{"formula": "CaMgSe2", "sg": "R3m", "xc": "DFT-PBEsol", "longitudinal sound velocity v_l (polycrystalline) [km s⁻¹]": 4.972, "polycrystalline shear wave velocity [km s⁻¹]": 2.831, "Θ_D (elastic) [K]": 330.2}
{"formula": "Ta4CuGa", "sg": "I422", "xc": "PBEsol+SOC", "electronic DOS in a window of about ±0.2 eV centered on the Fermi energy [states/eV per atom]": 0.700}